{"compound": "InGa3N4", "space_group": "Pm", "system": "+1% uniaxial strain along [010]", "method": "LDA", "hole mass (harmonic mean over directions) [m_e]": 0.284}
{"compound": "GeSi2O6", "space_group": "C2", "system": "(001)-plane biaxial strain: +3%", "method": "GGA-PBE", "remark": "doubtful", "hole mass (harmonic mean over directions) [m_e]": 3.207}
{"compound": "LuInGa2O6", "space_group": "P-3m1", "method": "GGA-PBE", "hole mass (harmonic mean over directions) [m_e]": 2.557, "shear modulus (Hill average) [GPa]": 73.88, "Young's modulus (Hill average) [GPa]": 193.1, "elastic constant C11 [GPa]": 252.2, "elastic constant C12 [GPa]": 122.2, "elastic constant C13 [GPa]": 126.7}
{"compound": "ordered Mg0.8Cd0.2S", "space_group": "R3m", "system": "using the Mg4CdSe5 cell parameters", "method": "PBE+D3(BJ)", "hole mass (harmonic mean over directions) [m_e]": 0.655}
{"compound": "Li4TeO5", "space_group": "P-1", "system": "(010)-plane biaxial strain: -3%", "method": "PW91", "hole mass (harmonic mean over directions) [m_e]": 1.915}
{"compound": "ordered Ge1.5Si1.5N4", "space_group": "P3", "system": "(11-20)-plane biaxial strain: +3%, cell clamped out of plane", "method": "GGA-PBEsol", "hole mass (harmonic mean over directions) [m_e]": 1.499, "mean in-plane stress, positive in tension [GPa]": 13.08}
{"compound": "Pb2HfTiO6", "space_group": "Pmm2", "method": "GGA-PBE", "remark": "doubtful", "hole mass (harmonic mean over directions) [m_e]": 0.556}
{"compound": "Se3Cl2", "space_group": "P21/c", "method": "PBE+D3(BJ)", "remark": "doubtful", "hole mass (harmonic mean over directions) [m_e]": 1.881}
{"compound": "InGa2PAs2", "space_group": "Imm2", "system": "(001)-plane biaxial strain: -2%", "method": "GGA-PBE", "hole mass (harmonic mean over directions) [m_e]": 0.090}
{"compound": "clinoenstatite-type MgGeO3", "method": "TPSS", "hole mass (harmonic mean over directions) [m_e]": 2.117}
{"compound": "GeSn2N4", "space_group": "P21/m", "method": "AM05", "remark": "doubtful", "hole mass (harmonic mean over directions) [m_e]": 6.914}
{"compound": "HfSiC2", "space_group": "P63mc", "system": "(0001)-plane biaxial strain: +1.6%", "method": "GGA-PBE", "hole mass (harmonic mean over directions) [m_e]": 0.560}
{"compound": "Ag2GaAlO4", "space_group": "Pc", "method": "r²SCAN", "hole mass (harmonic mean over directions) [m_e]": 3.402}
{"compound": "MgTiO3", "space_group": "R-3", "system": "using the MgSnO3 cell parameters", "method": "GLLB-SC", "remark": "doubtful", "hole mass (harmonic mean over directions) [m_e]": 2.418}
{"compound": "MgCdSiGeO6", "space_group": "R3", "system": "(0001)-plane biaxial strain: +0.75%", "method": "GGA-PBE", "remark": "doubtful", "hole mass (harmonic mean over directions) [m_e]": 2.645}
{"compound": "GeSi3", "space_group": "Cm", "system": "+1% uniaxial strain along [100]", "method": "GFN1-xTB (tight binding)", "hole mass (harmonic mean over directions) [m_e]": 0.256, "energy relative to the unstrained cell [meV/atom]": 0.807, "uniaxial stress, positive in tension [GPa]": 1.140}
{"compound": "CdZn2S2Te", "space_group": "Imm2", "method": "GGA-PBE", "hole mass (harmonic mean over directions) [m_e]": 0.528, "shear modulus (Hill average) [GPa]": 21.75, "Young's modulus (Hill average) [GPa]": 57.54, "Poisson's ratio (Hill average)": 0.323, "longitudinal speed of sound in a polycrystal [km/s]": 4.149}
{"compound": "ScNbO4", "space_group": "P-4m2", "system": "under 2 GPa pressure", "method": "LDA", "hole mass (harmonic mean over directions) [m_e]": 1.214}
{"compound": "In2GaAl3N6", "space_group": "Cm", "system": "(001)-plane biaxial strain: -1.2%", "method": "GGA-PBE", "remark": "doubtful", "hole mass (harmonic mean over directions) [m_e]": 1.121}
{"compound": "wurtzite AlSb", "space_group": "P63mc", "method": "optB88-vdW", "hole mass (harmonic mean over directions) [m_e]": 0.204, "measured": "AlSb (F-43m): hole mass 0.4 m_e (mean value)"}
{"compound": "CdSSe4", "space_group": "Pmn21", "method": "PBEsol+D3", "hole mass (harmonic mean over directions) [m_e]": 0.536}
{"compound": "LiAlBr4", "space_group": "P-4m2", "method": "PBE+D3(BJ)", "remark": "doubtful", "hole mass (harmonic mean over directions) [m_e]": 0.575}
{"compound": "ZrHf2S6", "space_group": "P-3m1", "method": "r²SCAN", "hole mass (harmonic mean over directions) [m_e]": 0.756}
{"compound": "Ca6Bi3Br2Cl", "space_group": "P31m", "method": "LAK", "remark": "doubtful", "hole mass (harmonic mean over directions) [m_e]": 0.674}